{"compound": "low-cristobalite SiO2(101) (single-silanol coverage: 4.9 nm⁻²)", "system": "band of the O-H stretch of OH bonded to Hf (the 3rd highest in wavenumber of 3 such; one mode per cell) at the reacting site before the step Hf-O-H* + GaMe3 → Hf-O-GaMe2* + CH4 (earlier: HfCl4 binds at O-H and loses Cl as HCl, then H2O replaces the grafted group's Cl with OH, releasing HCl (three times)), slab model with a cell area of 1.6 nm²", "method": "DFT-PBEsol", "remark": "not checked against measurements", "IR band intensity per simulation cell (electric field along the surface normal) [km/mol]": 23}